First-principles data

According to WC, Sr4Zn2As2BiSb (Cm) has a ΔE_mix vs. Cmc21 Sr2ZnAsBi and Cmc21 Sr2ZnAsSb of 0.721 meV per atom.